rev-vdW-DF2 run on the reaction Ni(tmeda)Cl* + AlH(CH3)2Cl* → NiH(tmeda)Cl* + Al(CH3)2Cl* on Al-terminated Ni2Al3(10-11), tmeda: tetramethylethylenediamine (remark: this method missed its lab check; the barrier may be far too high, as the path may not begin at the reactant's lowest pose) finished: reaction barrier referenced to the separately adsorbed reactants = 0.98 eV
r2SCAN run on amorphous indium gallium zinc oxide with an atomic ratio of In:Ga:Zn = 2:1:1, O atom (bonded to 2 In and 1 Ga; 2.51 Å from the defect) at an O vacancy holding two H (charge 0; as two H on metals; the missing O was bonded to 1 In, 2 Ga and 1 Zn; nearest metals Ga at 1.7 Å, Zn at 1.8 Å, In at 2.2 Å, Ga at 3.1 Å and In at 3.7 Å) (remark: such values missed their lab check; a learned potential made the glass; the sign means little, as η is near 1) finished: oxygen-17 quadrupolar coupling C_Q = -4.45 MHz, EFG asymmetry parameter η = 0.98